{"compound": "wurtzite-derived Mg2PN3", "system": "point defect Sb_Mg, with 6.25% antimony", "method": "DFT (LDA)", "calculated gap between filled and empty levels [eV]": 0.136}